Computed values

## Tl2CuF4 (I4/mmm, tetragonal)
r²SCAN+U results
volume: 16.9 Å³/atom

## Y2NiRu (P4/mmm, tetragonal)
DFT (r2SCAN) results
volume: 19.4 Å³/atom

## Cr2Ni9Sb (P4/mmm, tetragonal)
DFT (r2SCAN) results
volume: 11.5 Å³/atom

## Na3AgU2Te6 (C2/m)
r²SCAN+rVV10 results
volume: 30.9 Å³/atom